Computed values

PtNi (space group #10) by r²SCAN → nearest neighbours (Ni–Ni) 2.51 Å, nearest neighbours (Ni–Pt) 2.55 Å
CeBa$_{2}$NaF$_{8}$ (space group #119) by r2SCAN+U → nearest neighbours (Ce–F) 2.43 Å, nearest neighbours (Na–F) 2.59 Å, nearest neighbours (Ba–F) 2.64 Å